- amorphous phase of InGaZnO4 (270 K/ps quench), O atom (neighbours Ga at 1.84 Å (which has 4 O), Ga at 2.00 Å (4 O), In at 2.21 Å (5 O); 2.5 Å from the defect) at an O vacancy (charge +1; the missing O was bonded to 1 In and 2 Ga; nearest metals Ga at 1.5 Å, Ga at 1.7 Å, In at 2.4 Å, In at 3.4 Å and In at 3.7 Å): HSE06 on r2SCAN geometries (remark: not checked against measurements; a learned potential made the glass; this form is never the stable one in HSE06) oxygen-17 isotropic hyperfine coupling (HFC) -135 MHz, ¹⁷O hyperfine coupling Axx (smallest-magnitude principal value) -118 MHz, intermediate-magnitude principal value of the ¹⁷O hyperfine tensor -119 MHz, largest-magnitude principal value of the ¹⁷O hyperfine tensor -166 MHz